{"formula": "Cl on O's site in amorphous In-Zn oxide (In:Zn = 1:5)", "case": "mean over sites", "xc": "r2SCAN meta-GGA", "remark": "a learned potential made the glass; not checked against measurements; a lower hop is often missed; one hop doesn't show how mobile it is; the sites that gave a value needn't be typical", "lowest energy barrier for one Cl jump between sites at charge state +1 [eV]": 1.18}
{"formula": "H interstitial in amorphous Sn-Zn-O (Sn:Zn = 1:2)", "case": "mean over 5 sites with 1×Sn + 1×Zn around each", "xc": "HSE06 hybrid DFT", "remark": "a learned potential made the glass; not checked against measurements; in r2SCAN it would probably ionise first at some sites", "Ea,min of a single metal-to-metal H hop, q = -1 [eV]": 0.97}
{"formula": "Cl_i defect in amorphous In-Ga-Zn oxide, cation ratio In:Ga:Zn = 3:1:1", "case": "avg. over sites", "xc": "DD-PBE0", "remark": "a learned potential made the glass; not checked against measurements; a lower hop is often missed; one hop doesn't show how mobile it is", "lowest energy barrier for one Cl jump between sites at charge state -1 [eV]": 1.03}
{"formula": "molecular O2 at an interstitial site in a-InGaZnO4 generated with a cooling rate of 270 K/ps", "case": "mean over sites beside voids", "xc": "HISS", "remark": "a learned potential made the glass; not checked against measurements; it may sooner change its charge at most sites; a lower hop is often missed; one hop doesn't show how mobile it is", "lowest Em (single O2 hop, q = 0) [eV]": 1.64}
{"formula": "V_O defect in amorphous In-Ta oxide, In/Ta = 5/1", "case": "avg. over sites", "xc": "DD-PBE0", "remark": "a learned potential made the glass; not checked against measurements", "lowest single-hop migration barrier of the vacancy in charge state +2 [eV]": 0.62}
{"formula": "oxygen vacancy in amorphous Ga–Sn–Zn–O (Ga:Sn:Zn = 1:2:4)", "case": "avg. over sites", "xc": "HSE06 hybrid DFT", "remark": "a learned potential made the glass; not checked against measurements", "lowest single-hop migration barrier of the vacancy in charge state +2 [eV]": 0.65}
{"formula": "F_i defect in amorphous In-Ga-Zn oxide, cation ratio In:Ga:Zn = 2:1:1", "case": "avg. over sites", "xc": "HSE06 hybrid DFT", "remark": "a learned potential made the glass; not checked against measurements; a lower hop is often missed; one hop doesn't show how mobile it is", "lowest energy barrier for one F jump between sites at charge state -1 [eV]": 0.97}
{"formula": "H_i defect in amorphous In-Ga-Zn oxide, cation ratio In:Ga:Zn = 5:1:6", "case": "mean over 5 sites with 3 In around the hydroxyl's O", "xc": "HSE06 hybrid DFT", "remark": "a learned potential made the glass; not checked against measurements", "lowest single-step proton hopping barrier between O atoms, charge state +1 [eV]": 0.61}
{"formula": "H_i defect in amorphous In-Sn-Zn oxide, cation ratio In:Sn:Zn = 1:1:1", "case": "avg. over sites", "xc": "HSE06 hybrid DFT", "remark": "a learned potential made the glass; not checked against measurements", "lowest single-step proton hopping barrier between O atoms, charge state +1 [eV]": 0.70}
{"formula": "an O vacancy in amorphous In-Al-Zn oxide (In:Al:Zn = 3:1:2)", "case": "mean over 3 sites with 2 In + 2 Zn around the O site", "xc": "HSE06 hybrid DFT", "remark": "a learned potential made the glass; not checked against measurements", "lowest single-hop migration barrier of the vacancy in charge state +2 [eV]": 0.59}
{"formula": "H interstitial in amorphous In-Al-O (In:Al = 2:1)", "case": "avg. over sites", "xc": "HISS", "remark": "a learned potential made the glass; not checked against measurements", "lowest single-step proton hopping barrier between O atoms, charge state +1 [eV]": 0.72}
{"formula": "oxygen vacancy in amorphous In–Ga–Zn–O (In:Ga:Zn = 1:3:6)", "case": "average of 10 sites, O surrounded by 1 Ga + 3 Zn", "xc": "HSE06 hybrid DFT", "remark": "a learned potential made the glass; not checked against measurements", "lowest single-hop migration barrier of the vacancy in charge state +2 [eV]": 0.76}
{"formula": "F_i defect in amorphous In-Ga-Zn oxide, cation ratio In:Ga:Zn = 4:1:1", "case": "avg. over sites", "xc": "HSE06 (relaxed in HSE06)", "remark": "a learned potential made the glass; not checked against measurements; a lower hop is often missed; one hop doesn't show how mobile it is", "lowest energy barrier for one F jump between sites at charge state -1 [eV]": 0.98}
{"formula": "molecular N2 interstitial defect in amorphous InZnO (In/Zn = 5/1)", "case": "mean over sites beside voids", "xc": "HSE06 (relaxed in HSE06)", "remark": "a learned potential made the glass; not checked against measurements; a lower hop is often missed; one hop doesn't show how mobile it is", "lowest Em (single N2 hop, q = 0) [eV]": 1.77}
{"formula": "H interstitial in amorphous In-Ti-O (In:Ti = 5:1)", "case": "avg. over sites", "xc": "HSE06 hybrid DFT", "remark": "a learned potential made the glass; not checked against measurements", "lowest single-step proton hopping barrier between O atoms, charge state +1 [eV]": 0.77}
{"formula": "interstitial F in amorphous In-Ga-Zn oxide (In:Ga:Zn = 1:4:1)", "case": "mean over sites", "xc": "HSE06 hybrid DFT", "remark": "a learned potential made the glass; not checked against measurements; a lower hop is often missed; one hop doesn't show how mobile it is", "lowest energy barrier for one F jump between sites at charge state -1 [eV]": 1.11}